r²SCAN run on InCu₂Sn₄ in R3̄m, #166, +1% biaxial strain in the (11-20) plane (remark: without LO-TO splitting) finished: highest-frequency Γ mode without LO–TO splitting = 153 cm^-1
HSE12s run on Ba₃Mg₂Cu₂P₄ in P3̄m1, #164 finished: calculated energy band gap = 0.85 eV
HSE06 run on Fe₂Pt in Cmmm, #65, on the lattice of Fe2Co finished: net magnetic moment μ = 2.21 μB per atom
r2SCAN+D3(BJ) run on MgSiAs2 in Pna21 finished: harmonic average of the effective mass of holes over crystal directions = 0.345 m0